## HfZrO4 in Cmmm, interstitial Pd
r²SCAN with HSE06 band edges results
remark: a lower state may be missing; a charge may not be stable
ZPL position for electron capture by a center of charge +2: 2.70 eV
Franck–Condon shift for electron capture at charge +2: 1.34 eV
luminescence band width at 300 K for capture of an electron by the defect with charge +2: 0.75 eV